{"compound": "wittichenite-type Cu3SbS3", "method": "MPB, on r2SCAN with the gap of HSE06", "minimum pitch between two waveguides at 1550 nm [nm]": 1209}